First-principles data

crystal & symmetry & system & theory & remark & result \\
\hline
β-gallium sesquioxide & No. 12 & Mo-for-Ga substitution ($\mathrm{Mo_{Ga}}$), on the Ga site with 4 O neighbours at a mean 1.84 Å, net spin 0 μB at charge +3 and 1 μB at charge +2, in a metastable form at charge +2 & DD-r2SCAN & - & mass-weighted displacement ΔQ between the charge states (+3/+2) 2.91 amu^½ Å; largest displacement of an atom between the charge states (+3/+2) 0.21 Å \\
beta-trisilicon tetranitride & - & Ti-C pair ($\mathrm{Ti_{Si}}$–$\mathrm{C_{Si}}$), net spin 1 μB at charge +1 and 0 μB at charge 0, in a metastable form at charge 0 & r²SCAN & - & mass-weighted displacement ΔQ between the charge states (+1/0) 1.29 amu^½ Å; largest displacement of an atom between the charge states (+1/0) 0.16 Å \\
missing N atom near the interface of a HfO$_{2}$ film on GaN(0001) & - & 1.5 Å into the GaN from interface 1, the Ga face, (0001), of GaN against HfO2, at a site bonded to 4 Ga & HSE06 & one site in one model; one charge is only metastable; the defect moves or rebonds away from this site; includes a wider rearrangement of the stack; this method missed its lab check; includes rebonding & mass-weighted displacement ΔQ between the charge states (+1/-1) 24.1 amu^½ Å \\
alpha-quartz silicon(IV) oxide & No. 154 & Ge-Al pair ($\mathrm{Ge_{Si}}$–$\mathrm{Al_{Si}}$), net spin 2 μB at charge +1 and 1 μB at charge 0, in a metastable form at charge +1 & HISS & the pair isn't bound at some charges & mass-weighted displacement ΔQ between the charge states (+1/0) 2.42 amu^½ Å; largest displacement of an atom between the charge states (+1/0) 0.18 Å \\
diamond cubic elemental silicon & No. 227 & Si-Bi pair ($\mathrm{Si_{i}}$–$\mathrm{Bi_{Si}}$), net spin 1 μB at charge +2 and 0 μB at charge +1, in a metastable form at charge +2 & HISS & one charge is never the lowest (negative U); the pair isn't bound at some charges & mass-weighted displacement ΔQ between the charge states (+2/+1) 4.01 amu^½ Å; largest displacement of an atom between the charge states (+2/+1) 0.63 Å \\
wurtzite zinc monoxide & - & C-for-O substitution ($\mathrm{C_{O}}$), net spin 0 μB at charge +4 and 1 μB at charge +3 & HSE06 & the same atoms are lower as another defect; one charge is never the lowest (negative U); an unsure charge correction & mass-weighted displacement ΔQ between the charge states (+4/+3) 6.43 amu^½ Å; largest displacement of an atom between the charge states (+4/+3) 0.40 Å \\
zinc-blende cadmium(II) telluride & No. 216 & Ag-for-Cd substitution ($\mathrm{Ag_{Cd}}$), net spin 1 μB at charge 0 and 0 μB at charge -1 & HSE06 & - & mass-weighted displacement ΔQ between the charge states (0/-1) 2.11 amu^½ Å; largest displacement of an atom between the charge states (0/-1) 0.06 Å \\
rhombohedral perovskite lanthanum aluminium oxide & - & Co-for-Al substitution ($\mathrm{Co_{Al}}$), net spin 2 μB at charge 0 and 3 μB at charge -1, in a metastable form at charge 0 & DD-r2SCAN & a lower electronic state was found & mass-weighted displacement ΔQ between the charge states (0/-1) 1.76 amu^½ Å; largest displacement of an atom between the charge states (0/-1) 0.14 Å \\